DFT results

r2SCAN predicts that a (100) thin film of Mn2Hg5 (about 10 Å thick, with silver in place of the outermost mercury) has a workfunction of 4.23 eV.

BEEF-vdW predicts that a P_Cu[0] center (next to 10 Cu and 2 P) in Cu8P [I4/mmm, tetragonal] (27-atom supercell) has a density of states within about 0.4 eV of the Fermi energy of 0.311 states/eV per atom.

HSE06 predicts that AgHg2BS4 [Pmn2_1, orthorhombic] has a calculated largest E_g near the Fermi energy of 1.660 eV and a calculated energy gap between occupied and unoccupied states of 1.660 eV.

HISS predicts that the (100) surface of Cu2SiSe3 [Imm2] (11.7 Å film) has a valence band maximum below the vacuum level of 6.07 eV.

r2SCAN gives an I_Se center in Ba2AuSe [Cmcm, orthorhombic] (1-in-8 replacement) a lattice constant a of 4.570 Å, a b lattice parameter of 25.80 Å, a lattice parameter c of 4.867 Å, an average nearest-neighbor distance at the 6-coordinate dopant site of 3.513 Å and a lattice volume change on a per-atom basis of 0.642 %.

r2SCAN+D4 gives a Se_S center (site 2 of 3) in InGaS3 [P6_1, hexagonal] (1-in-18 replacement) (remark: doubtful: it includes the strain energy of another functional's geometry) an energy of substitution of 0.29 eV.

HSE06 predicts that a V_Cu[0] center in Li5CuO4 [C2/m, monoclinic] (40-atom cell, μ_i = μ_i(pure element)) (remark: doubtful: it includes the strain energy of another functional's geometry) has a formation energy E_f of 5.68 eV.

HSE12s predicts that a (10-10)-oriented WCoGe surface [P-62m, hexagonal] (15.6 Å thin film) (remark: doubtful: it includes the strain energy of another functional's geometry) has a surface formation energy of 1.65 J m-2.

HSE06 predicts that a (0001)-oriented Co2PtNi3 surface [R-3m, rhombohedral] (18.5 Å thin film) has a workfunction of 4.43 eV.

TM gives a (110) thin film of Nb4VC5 (~9 Å slab cut parallel to {321} of the cubic parent structure, with Ta occupying the outermost Nb sites) a density of states within about 0.2 eV of the Fermi energy of 0.492 states/eV per atom.

r2SCAN gives a (100)-oriented YOs2Si2 surface [I4/mmm, tetragonal] (4.1 Å thin film) a mean NN distance of 2.516 Å, a separation of the film's two opposite outermost atomic planes of 2.817 Å and a smallest interatomic separation of 2.452 Å.

PBEsol predicts that a V_Ga[0] center in BaGaAl [P4/nmm, tetragonal] (24-atom supercell) has a calculated energy gap between occupied and unoccupied states of 0.000 eV.

TM predicts that a neutral In vacancy in Mg3La3AuIn2 [P31m] (27-atom cell) has a density of states within about 0.4 eV of the Fermi energy of 0.853 states/eV per atom.

DSH gives a V_Sr[0] center in Sr2MnTe2F2 [P-4m2, tetragonal] (28-atom supercell) (remark: doubtful: the moment doesn't fit the electron count, so bands are partly filled on this k-mesh) a calculated largest E_g near the Fermi energy of 2.559 eV, a calculated energy gap between occupied and unoccupied states of 0.000 eV, a net spin magnetization integrated over the cell of 0.500 Bohr magnetons and a highest spin moment of any atom of 4.609 Bohr magnetons.

LDA predicts that an In_Al center in Ca3Al2Si2 [C2/m, monoclinic] (1-in-10 replacement) has a density of states within about 0.4 eV of the Fermi energy of 0.338 states/eV per atom.

WC gives a neutral Fe vacancy (site 2 of 4) in Fe7Ni [R-3m] (32-atom cell) a density of states within about 0.4 eV of the Fermi energy of 0.876 states/eV per atom, a spin polarization near the Fermi level of -37.89 %, a net spin magnetization integrated over the cell of 73.67 Bohr magnetons and a highest spin moment of any atom of 2.849 Bohr magnetons.

r2SCAN+D3(BJ) predicts that a Hg_In center in AgCuInGaSe4 [I-4, tetragonal] (1-in-4 replacement) has an energy of substitution of 1.50 eV.

OFR2 predicts that Ga6Al2P4SbAs3 [Cm, monoclinic] (remark: doubtful: it includes the strain energy of another functional's geometry) has a formation energy per atom of -0.41 eV/atom.

HSE06 predicts that the (10-10) surface of GdNiAl [P-62m] (5.9 Å film) has a density of states within about 0.2 eV of the Fermi energy of 0.505 states/eV per atom, a spin polarization near the Fermi level of 22.50 % and a highest spin moment of any atom of 7.184 Bohr magnetons.

EAM (force field) gives Mo3W [Fm-3m] an elastic Debye temperature θ_D of 432.5 K.

WC gives a Ba_i[0] center in BaCdOPo [P6_3mc, hexagonal] (32-atom cell, μ_i = μ_i(pure element)) (remark: doubtful: it includes the strain energy of another functional's geometry) a formation energy E_f of 1.70 eV.

r2SCAN predicts that the (100) surface of WRhPt [Imm2] (5.5 Å film) has a workfunction of 4.64 eV.

PBEsol gives TiMn2Ga5 [I4/mmm] a B_0 of 129 GPa.

r2SCAN gives Co5Ga [C2/m, monoclinic] an average distance d_avg from Co to the 12 nearest atoms of 2.516 Å.

HSE06 predicts that Ca4Mg2CoRh3 [C2, monoclinic] has a calculated energy gap of 0.00 eV.

PBEsol predicts that HfScZr6Sb4P4 [Cm, monoclinic] has a calculated energy gap of 0.00 eV.

r2SCAN predicts that a (010)-oriented Ti2Mo2CN surface [Imm2, orthorhombic] (8.4 Å thin film) has a mean NN distance of 2.035 Å, a separation of the film's two opposite outermost atomic planes of 6.767 Å and a smallest interatomic separation of 1.970 Å.

PBEsol predicts that a (110)-oriented MnNi2Zn surface [Fm-3m, cubic] (8.0 Å thin film) has a workfunction of 4.78 eV.

r2SCAN gives a (11-20)-oriented RbLiPdF6 surface [P312, trigonal] (7.9 Å thin film) a calculated direct band gap of 0.215 eV.

PBEsol predicts that a Zr_Hf center in HfAsP [P4/nmm, tetragonal] (1-in-8 replacement) has an energy of substitution of -0.26 eV.

HSE06 gives a (010) thin film of ytterbium trifluoride (YbF3) (~10 Å thick) (remark: 4f levels left out) an EA of 1.72 eV.

r2SCAN predicts that a (010)-oriented Ru3CoNi2 surface [Cm, monoclinic] (7.8 Å thin film) (remark: doubtful) has a workfunction of 4.49 eV.